Calculated properties

Task: estimate the TASK result for near-interfacial O_i defect in an a-Al₂O₃/a-InGaZn₄O₇ stack (7.0 Å into the amorphous InGaZn4O7 from interface 2, bonded to 1 In + 3 Zn at charge +2, bonded to 1 Ga + 2 In + 1 Zn at charge -2) (remark: one site in one model; one charge is only metastable; the glass itself may hold the carrier; the defect moves or rebonds away from this site; the same calculation in HSE06 missed its lab check).
Answer: +2/+1 CTL referenced to the VBM of amorphous InGaZn₄O₇ -0.58 eV and +1/0 CTL referenced to the VBM of amorphous InGaZn₄O₇ -0.07 eV

Task: estimate the TASK result for Ga on Hf's site near the interface of amorphous HfO2 on amorphous InGaZn4O7 (3.8 Å into the amorphous HfO2 from interface 1, at a site bonded to 7 O) (remark: one site in one model; a metastable level in HSE06; includes a wider rearrangement of the stack; not converged with the cell's size; its depth differs with its charge; the same calculation in HSE06 missed its lab check).
Answer: +1/0 CTL referenced to the VBM of amorphous InGaZn₄O₇ 0.90 eV and 0/-1 CTL referenced to the VBM of amorphous InGaZn₄O₇ 0.12 eV